DFT results

At the ωB97M-V/SMD//B3LYP-D4 level, the aqueous cleavage of the Si-O bond of Si(OSiH3)2(CH3)-OSiH3 (a cluster model of a low-k organosilicate) by H2O2 (keeping its O-O bond) (associative attack at 1 molar etchant, with 3 more water molecules included explicitly) (remark: this method missed its lab check) shows a G_rel of the reactant complex (RC) at 25 °C, with the infinitely separated reactants set to zero of 32.8 kJ mol⁻¹, a Gibbs free energy of the intermediate (adduct) relative to the separated reactants at 25 °C of 110.8 kJ mol⁻¹ and a ΔGPC relative to isolated reactants (T = 25 °C) of 48.3 kJ mol⁻¹.